Simulation summary

Ti_Si in the Ru(0001)/a-SiO2/Ru(0001) stack with 1.1 excess O per nm² (2.6 Å from the electrode's outer plane at interface 1, at a site bonded to 4 O, 10.5×10¹³ per cm²) was studied in HSE (remark: one site in one model; another form of the defect shifts it differently; run without spin; only its sign was checked against measurements), where its shift of the electron barrier (positive if the effective work function rises) equals 0.24 eV. A surface Al atom (bonded to 5 O, and to O of the adsorbate; 2.0 Å below the adsorbate-free surface's top heavy atom) beside intact adsorbed MeCHO on amorphous Al2O3 with 7.2 OH groups/nm² (coverage 0.90 per nm²) was studied in r²SCAN on r²SCAN+rVV10 geometries (remark: one small patch, and a learned potential made the glass; the surface is metastable, as it has a lower form; at best metastable, as a reacted form is lower), where its Bader charge of Al (ground state) equals 2.52 e and its Bader charge of Al (with the core hole, counting its charge) equals 2.97 e. PtPb2 (I4/mcm) (r2SCAN structure) was studied in HSE06 + Boltzmann transport with a constant relaxation time (remark: the same calculation in r2SCAN missed its lab check on Hall coefficients for a constant mean free path; the mean Hall coefficient's sign depends on the scattering that is assumed), where its ordinary weak-field Hall coefficient at 295 K (negative if electron-like) (field along a) equals -0.236 ×10⁻¹⁰ m³/C, its ordinary weak-field Hall coefficient at 295 K (negative if electron-like) (field along c) equals -0.917 ×10⁻¹⁰ m³/C and its ordinary weak-field Hall coefficient at 295 K (negative if electron-like) (averaged over directions) equals -0.463 ×10⁻¹⁰ m³/C. Within PBEsol + non-self-consistent spin-orbit coupling on rescaled r²SCAN geometries, a free-standing 1.73 nm diameter [111] nanowire of Ta (Im-3m) (37 atoms per repeat) (remark: functionals differ widely on its moments; its moments gain little, and may vanish with more k-points) is found to have a density of states at the Fermi level of 0.986 states/(eV atom). Bis(cyclopentadienyl)ruthenium adsorbed on amorphous Si3N4 with 4.3 NH2 and 4.3 NH per nm² (1.16 nm² cell, gas at 10 Pa) was studied in transition-state theory on rev-vdW-DF2//r²SCAN+rVV10 (remark: not checked against measurements; one patch of a glass that a learned potential made; the slab has a lower form), where its log10 of the equilibrium fractional coverage by the intact molecule, ignoring reactions (250 °C) equals -6.8. Lu-doped Pbcn HfO2 (6.25 cat.% Lu) with compensating O vacancies on 1.56% of O sites (stress-free, one quasi-random Hf30Lu2O63 cell) was studied in r²SCAN+rVV10, where its effective coordination number of Lu equals 5.4, its mean bond length of Lu equals 2.180 Å, its effective coordination number of Hf equals 5.8, its mean bond length of Hf equals 2.079 Å, its effective coordination number of O equals 2.9 and its mean bond length of O equals 2.084 Å. Within HSE06 on r²SCAN geometries, a Ga atom (bonded to 4 O; 3.10 Å from the defect) at interstitial H (charge -1; as a hydroxyl; nearest metals Zn at 2.4 Å, In at 2.5 Å, Zn at 2.5 Å, Zn at 2.9 Å and Ga at 3.1 Å) in amorphous InGaZnO4 of low density (4.75 g/cm³) (remark: such values missed their lab check; a learned potential made the glass; metals trap two of the electrons, and in HSE06 such forms are almost never as stable as charge +1) is found to have a quadrupole coupling C_Q of ⁷¹Ga of -23.5 MHz. Within LAK on r²SCAN geometries, a Zn atom (neighbours O at 1.88, 1.95, 2.01 and 2.28 Å; nearest metal Ga at 2.87 Å; 2.53 Å from the defect) at an O vacancy (charge +2; the missing O was bonded to 2 In, 1 Ga and 1 Zn; nearest metals Zn at 2.5 Å, In at 2.8 Å, Ga at 2.8 Å, In at 3.3 Å and In at 3.5 Å) in amorphous indium gallium zinc oxide with an atomic ratio of In:Ga:Zn = 3:2:1 (remark: such values missed their lab check; a learned potential made the glass; includes a lasting rearrangement of the glass) is found to have a quadrupole coupling C_Q of ⁶⁷Zn of 36.6 MHz and a field-gradient asymmetry η of 0.49. Within r²SCAN, interstitial O in a stack of amorphous SiO2 between Pt(111) electrodes (2.0 Å from the electrode's outer plane at interface 1, 9.9×10¹³ per cm²) (remark: one site in one model; not checked against measurements) is found to have a formation energy at the electrode's Fermi level (against O2 molecules) of -1.69 eV. Within harmonic transition-state theory on RPBE//rev-vdW-DF2, the dissociation of adsorbed (CH3)3CNH2 into adsorbed CH3C(CH2)(CH3)NH2 and H on the N/Ti-terminated TiN(100) surface is found to have a log10 of the forward rate constant in s⁻¹ (200 °C) of -3.7, a log10 of the forward rate constant in s⁻¹ (300 °C) of -1.0, a log10 of the forward rate constant in s⁻¹ (400 °C) of 0.9, a log10 of the backward rate constant in s⁻¹ (300 °C, per site at unit coverages) of 7.1 and a log10 of the reaction probability per collision from the gas (300 °C) of -17.9. the product complex of the gas-phase protolysis Ni(CH2CHCH2)Cp + HCl → NiCpCl + CH3CHCH2 (singlet) was studied in PBE0-D3(BJ)//ωB97X-D3(BJ) (remark: not checked against measurements), where its enthalpy at 298 K relative to the separated reactants equals -96.1 kJ/mol. the product complex of the gas-phase silylation HfF4 + Si2H6 → Hf(SiH3)F3 + SiH3F (singlet) was studied in ωB97M-V//ωB97X-D3(BJ) (remark: not checked against measurements), where its enthalpy at 298 K relative to the separated reactants equals 50.3 kJ/mol. The reaction Ru(tmm)(CO)3 → Ru(tmm)(CO)2* + CO (Ru(tmm)(CO)3 = tricarbonyl(trimethylenemethane)ruthenium) at a full inhibitor layer of butanoic acid (bound by nPrCOOH + OH* → C4H7O2* + H2O; 0.7 per nm²) on methylated amorphous SiO2 with 2.8 × 10¹⁴ Si-CH3/cm² and 1.4 × 10¹⁴ OH/cm² (SiOCH model) (1.45 nm² cell) was studied in ωB97M-V//r²SCAN+rVV10 (remark: not checked against measurements; an unconfirmed saddle; one patch of a glass that a learned potential made; the slab may have a lower form), where its transition-state energy (relative to the separated reactants) equals 0.98 eV, its activation barrier (from the adsorbed state) equals 1.58 eV and its shift of the transition-state energy by the inhibitor (inhibited less uninhibited surface, each at its best site) equals -0.13 eV. the gas-phase reaction CrCp2 + NH3 → CrCp(NH2) + CpH was studied in transition-state theory on r²SCAN-D4//PBE0-D3(BJ) (remark: not checked against measurements; a ground state's spin is unsure; the products need a change of spin; the barrier from the reactants' complex may be much higher), where its log10 of the rate per molecule in s⁻¹ under 100 Pa of the co-reactant (200 °C) equals -13.3, its log10 of the rate per molecule in s⁻¹ under 100 Pa of the co-reactant (300 °C) equals -10.6 and its log10 of the rate per molecule in s⁻¹ under 100 Pa of the co-reactant (400 °C) equals -8.6. Within rev-vdW-DF2, palladium adatom on a free-standing trigonal-prismatic (2H) WSe2 monolayer (remark: not checked against measurements) is found to have a formation energy when neutral (from fcc Pd) of 2.05 eV. Within r²SCAN+rVV10, tricarbonyl(trimethylenemethane)ruthenium adsorbed on a full inhibitor layer of trimethoxy(propyl)silane (bound by Si(nPr)(OMe)3 + H* → SiC5H13O2* + CH4O; 2.5 per nm²), less one molecule per cell, on amorphous HfO2 with 6.7 OH/nm² (1.19 nm² cell) (remark: one patch of a glass that a learned potential made) is found to have a shortest distance from the molecule's H to the surface's Hf of 3.25 Å, a height of the precursor's Ru above the undisturbed layer's top heavy atom of 0.1 Å and a net Bader charge of the adsorbed molecule of -0.02 e. the aqueous half-reaction [MoO(H2O)5]²⁺ + H⁺ + e⁻ ⇌ [Mo(OH)(H2O)5]²⁺ was studied in ωB97M-V/C-PCM//B3LYP-D4 with no outer waters (remark: the same calculation in ωB97M-V/SMD missed its lab check), where its standard reduction potential vs SHE equals 0.00 V. Within GGA-PBEsol, a substitutional Mg impurity (Mg_{Mo}) in body-centered cubic Mo (remark: this method missed its lab check) is found to have a relaxation volume of 0.7 Å³, a slope of the formation energy with tensile biaxial strain in the (110) plane of -13 meV/% and a slope of the formation energy with tensile strain under uniaxial stress along [100] of -6 meV/%. The reaction Si-N + H2 → Si-H + H-N of one molecule with one Si-N bond in a-SiCN:H (39 at.% H, Si36N22C28H54) (at one 1.75 Å bond picked for a low transition state, with the attacked Si bonded to 2 N and 2 C, and the leaving N to 1 H and 2 Si at angles of 108° and 115° to the bond, at the transition state) was studied in r²SCAN+rVV10 (remark: the glass is a bond-switching model; the highest of 2 saddles; the attacked bond doesn't fully break), where its imaginary wavenumber with the rest of the glass held still equals 622 cm-1, its distance from the attacked Si to the leaving N equals 1.83 Å, its distance from the attacked Si to the molecule's attacking H equals 2.76 Å, its distance from the molecule's attacking H to the transferred H equals 1.16 Å and its distance from the leaving N to the transferred H equals 1.18 Å. Within optB88-vdW//rev-vdW-DF2, SiH2Cl2(ad) → SiHCl2(ad) + H(ad) on Co/Si-terminated CoSi(100) precovered with 8.5 × 10¹⁴ Cl atoms/cm² (1.17 nm² cell) (remark: the same calculation in rev-vdW-DF2 missed its lab check on clean surfaces' barriers; the surface itself rearranges; it may split as it lands; getting through the layer probably has a higher barrier; the top lies below the separated reactants or products) is found to have an activation barrier from the adsorbed reactant of 1.12 eV. Within CCSD(T)//ωB97X-D3(BJ), dissociative electron attachment to gas-phase WO producing W⁻ and O (remark: not checked against measurements; some of this molecule's thresholds have a large triples correction; includes a large, rough spin-orbit shift; a ground state's spin is unsure) is found to have a thermochemical threshold energy at 0 K of 6.31 eV. Within DFT-LDA, the polar Pca2₁ phase of Hf0.5Zr0.5O2 with 6.25 cat.% Mg and compensating vacancies on 3.12% of O sites ((001) film at -2% biaxial strain, one quasi-random Hf15Zr15Mg2O62 cell) (remark: not checked against measurements) is found to have a mean static permittivity (at fixed strain) of 25.2, a static permittivity normal to the film (at fixed strain) of 33.2, a mean optical permittivity of 5.19, a static permittivity along the long axis a (at fixed strain) of 19.3, a static permittivity along b (at fixed strain) of 23.2 and a static permittivity along the polar axis c (at fixed strain) of 33.2. Within optB88-vdW//rev-vdW-DF2, the reaction Ru(C6H6)(chd)* + O* → Ru(cyclo[CH2CHCHCHCHCH])(C6H6)* + OH* on Ru(0001) precovered with 7.5 O per nm² (1.59 nm² cell, chd: 1,3-cyclohexadiene) (remark: the same calculation in rev-vdW-DF2 missed its lab check on clean surfaces' barriers) is found to have an activation barrier from the separately adsorbed reactants of 1.25 eV. Within HISS, interstitial H in amorphous In-Ga-Zn oxide (In:Ga:Zn = 1:2:1) (remark: a learned potential made the glass; leaves out levels buried in the valence band) is found to have a standard deviation over sites of the filled Kohn-Sham level of H (charge -1) of 0.19 eV.